{"formula": "Pt-Cu compound Pt4Cu5", "sg": "I4/mmm", "xc": "r2SCAN+SOC", "remark": "doubtful: it includes the strain energy of another functional's geometry", "formation energy per atom [eV per atom]": -0.12}
{"formula": "Cd2Ge2P3As", "sg": "C2", "xc": "WC", "remark": "doubtful: it includes the strain energy of another functional's geometry", "formation energy per atom [eV per atom]": -0.08}
{"formula": "Hf2TiRh3", "sg": "P4/mmm", "xc": "hybrid DFT (HSE06)", "remark": "doubtful: it includes the strain energy of another functional's geometry", "formation energy per atom [eV per atom]": -0.95}
{"formula": "Cs2TcBr4I2", "sg": "I4/mmm", "xc": "rev-vdW-DF2", "remark": "doubtful: it includes the strain energy of another functional's geometry", "formation energy per atom [eV per atom]": -1.24}
{"formula": "ordered Ta7Si0.5Ge0.5", "sg": "Cmmm", "xc": "PET-OMat-S (machine-learned potential)", "formation energy per atom [eV per atom]": -0.02}
{"formula": "Sc-Ti-Pt compound ScTiPt", "sg": "P-62m", "xc": "DFT (r2SCAN)", "formation energy per atom [eV per atom]": -0.95}
{"formula": "Sc4Ta3NbO16 (scandium tantalum niobium oxide)", "sg": "C2", "xc": "DFT (r2SCAN)", "formation energy per atom [eV per atom]": -3.47}
{"formula": "RhPt2B (rhodium platinum boride)", "sg": "Pmmn", "xc": "SG4", "remark": "doubtful: it includes the strain energy of another functional's geometry", "formation energy per atom [eV per atom]": -0.19}
{"formula": "HfTa4N4 (hafnium tantalum nitride)", "sg": "I4/m", "xc": "PET-OMAD-S (machine-learned potential)", "formation energy per atom [eV per atom]": -1.23}
{"formula": "In3Ga2Te3Se2", "sg": "I4/mmm", "xc": "PET-OMat-S (machine-learned potential)", "formation energy per atom [eV per atom]": -0.30}
{"formula": "Fe-Ni-Ir-Ga compound Fe5Ni3Ir3Ga", "sg": "C2", "xc": "hybrid DFT (HSE06)", "remark": "doubtful: it includes the strain energy of another functional's geometry", "formation energy per atom [eV per atom]": -0.21}
{"formula": "WSeTe", "sg": "C2/m", "xc": "vdW-DF", "remark": "doubtful: it includes the strain energy of another functional's geometry", "formation energy per atom [eV per atom]": -0.12}